DFT results

| Compound | Space group | Case | Theory | Remark | Result |
|---|---|---|---|---|---|
| AsLi3 | No. 191 | - | DFT (PBEsol) | doubtful | lowest zone-center optical phonon frequency (negative if imaginary) 67.25 1/cm |
| MoNbO8V | No. 8 | - | PET-OMat-S (machine-learned potential) | - | lowest zone-center optical phonon frequency (negative if imaginary) -184.6 1/cm |
| B2 AuCd | - | +2.4% biaxial strain in the (001) plane | DFT (PBEsol) | doubtful: the k-mesh, or the interpolation on it, may be too coarse | lowest zone-center optical phonon frequency (negative if imaginary) 113.5 1/cm |
| Nb4FeS8 | F-43m | - | PET-OMat-S (machine-learned potential) | - | lowest zone-center optical phonon frequency (negative if imaginary) 33.30 1/cm |
| Fe2Mn2Ni | No. 42 | - | MEAM (force field) | - | lowest zone-center optical phonon frequency (negative if imaginary) 57.60 1/cm |
| ordered Sn0.5Ge0.25Si0.25 | No. 115 | at 1.5 GPa | DFT (PBEsol) | - | lowest zone-center optical phonon frequency (negative if imaginary) 50.96 1/cm |
| PtS4Ti | No. 156 | - | MACE-MPA-0+D3(BJ) (machine-learned potential) | - | lowest zone-center optical phonon frequency (negative if imaginary) 30.11 1/cm |
| F3Lu | No. 164 | -3.6% uniaxial strain along [0001] | PBE+D3 | doubtful | lowest zone-center optical phonon frequency (negative if imaginary) 48.81 1/cm |
| HfSSe | No. 156 | +3% biaxial strain in the (0001) plane | r2SCAN+D3(BJ)-ATM | - | lowest zone-center optical phonon frequency (negative if imaginary) 110.1 1/cm |
| GeO12Si2Sn3 | No. 3 | at 10 GPa | DFT (r2SCAN) | - | lowest zone-center optical phonon frequency (negative if imaginary) 25.82 1/cm |
| SnSe2 | - | sheet, -1.2% biaxial strain in its plane | DFT (LDA) | - | lowest zone-center optical phonon frequency (negative if imaginary) 112.6 1/cm |
| alpha-SeSn | - | -2.4% biaxial strain in the (100) plane | DFT (LDA) | - | lowest zone-center optical phonon frequency (negative if imaginary) 30.31 1/cm |
| CuInS2 | No. 156 | on the lattice of CuInSe2 | PET-MAD-S 1.6 (machine-learned potential) | - | lowest zone-center optical phonon frequency (negative if imaginary) 42.84 1/cm |
| AlB4V | No. 47 | on the lattice of TaAlB4 | DFT (PBE) | - | lowest zone-center optical phonon frequency (negative if imaginary) 167.6 1/cm |
| 2H-WSe2 | P63/mmc | +2% biaxial strain in the (0001) plane | PET-MAD-S 1.6+D3(BJ) (machine-learned potential) | - | lowest zone-center optical phonon frequency (negative if imaginary) 13.03 1/cm |
| MgMo2Nb | No. 10 | - | PET-MAD-S 1.6 (machine-learned potential) | - | lowest zone-center optical phonon frequency (negative if imaginary) 135.2 1/cm |
| hcp Mg | - | +3% biaxial strain in the (10-10) plane, other dimensions held | DFT (PBE) | - | lowest zone-center optical phonon frequency (negative if imaginary) 136.7 1/cm |
| Al2InSb3 | No. 156 | +1% uniaxial strain along [1-100] | PET-OMAD-S (machine-learned potential) | - | lowest zone-center optical phonon frequency (negative if imaginary) 36.53 1/cm |
| BaTiO3 | Amm2 | - | PET-OMat-S (machine-learned potential) | - | lowest zone-center optical phonon frequency (negative if imaginary) 39.96 1/cm |
| ordered Ge0.75Si0.25 | No. 160 | +1.2% biaxial strain in the (11-20) plane | SevenNet-0 (machine-learned potential) | - | lowest zone-center optical phonon frequency (negative if imaginary) 73.25 1/cm |
| ordered MgTe0.25Se0.75 | No. 215 | - | DFT (PBEsol) | - | lowest zone-center optical phonon frequency (negative if imaginary) 64.56 1/cm; mean electronic dielectric constant ε∞ 5.002 |
| P | - | sheet, +1.6% biaxial strain in its plane | revPBE | - | lowest zone-center optical phonon frequency (negative if imaginary) 150.5 1/cm |
| PW | No. 187 | - | MACE-MPA-0 (machine-learned potential) | - | lowest zone-center optical phonon frequency (negative if imaginary) 290.2 1/cm |
| hexagonal GaS | - | +4.5% biaxial strain in the (0001) plane | PBE+D3 | - | lowest zone-center optical phonon frequency (negative if imaginary) 23.95 1/cm |
| SSb2Te2 | - | two-dimensional structure, +0.75% biaxial strain in its plane | PBE+D3 | - | lowest zone-center optical phonon frequency (negative if imaginary) 38.84 1/cm |
| Ag3AsO4 | No. 218 | - | DFT (r2SCAN) | - | lowest zone-center optical phonon frequency (negative if imaginary) -33.94 1/cm |
| layered CoLiO2 | No. 166 | -1.5% biaxial strain in the (11-20) plane, other dimensions held | DFT (PBEsol) | - | lowest zone-center optical phonon frequency (negative if imaginary) 268.6 1/cm |
| inverse Heusler AlCoMn2 | No. 216 | +0.8% biaxial strain in the (001) plane | DFT (PBEsol) | doubtful | lowest zone-center optical phonon frequency (negative if imaginary) 251.9 1/cm |
| Al3AsIn2P4 | No. 160 | - | PET-MAD-S 1.6 (machine-learned potential) | - | lowest zone-center optical phonon frequency (negative if imaginary) 43.66 1/cm |
| wurtzite InN | No. 186 | - | DFT (PBEsol) | - | lowest zone-center optical phonon frequency (negative if imaginary) 83.65 1/cm |
| ordered Ta0.5Nb0.5Sb | No. 44 | - | PET-MAD-S 1.6 (machine-learned potential) | - | lowest zone-center optical phonon frequency (negative if imaginary) 101.4 1/cm |
| ordered PbSe0.5Te0.5 | No. 166 | at 0.5 GPa | GFN1-xTB (tight binding) | - | lowest zone-center optical phonon frequency (negative if imaginary) -36.64 1/cm |